According to r2SCAN with HSE06 band edges, bromine replacing oxygen in α-quartz silicon(IV) oxide [P3221] (remark: a charge may not be stable; this method missed its lab check on levels) has a ZPL position for hole capture by a center of charge 0 of 5.41 eV, a relaxation energy E_rel (hole capture, initial charge 0) of 2.88 eV, a ⟨ħω⟩ (h⁺ capture, initial q = 0) of 54 meV, a Huang–Rhys factor (lower bound) for hole capture in the 0 charge state of 53.5, a classical hole capture barrier from the configuration coordinate diagram (initial charge 0) of 0.56 eV and a spectral width of the emission at T = 300 K (h⁺ capture, initial q = 0) of 1.05 eV.